Calculated properties

We ran HSE on SmPtGe in Cmcm and found that its net magnetization is 0.0 μ_B/atom.
When CrCo8 in I4/mmm is calculated with GGA-PBEsol (remark: doubtful), the net magnetization is 0.9 μ_B/atom.
We ran GGA-PBEsol on CuAu-I-type RhMn and found that its net magnetization is 0.0 μ_B/atom.
We ran r2SCAN+SOC on Ba2UCrO6 in Fm-3m and found that its net magnetization is 0.4 μ_B/atom.